| compound | space group | functional | Mn²⁺ luminescence energy from r2SCAN+U [eV] |
|---|---|---|---|
| Ca$_2$P$_2$S$_6$ | No. 12 | r2SCAN+U, scaled to measurement | 1.58 |
| TlZnF$_3$ | No. 221 | r2SCAN+U, scaled to measurement | 2.18 |
| MgBeSe$_2$ | No. 33 | r2SCAN+U, scaled to measurement | 2.29 |
| Mg$_4$CdS$_5$ | No. 119 | r2SCAN+U, scaled to measurement | 2.35 |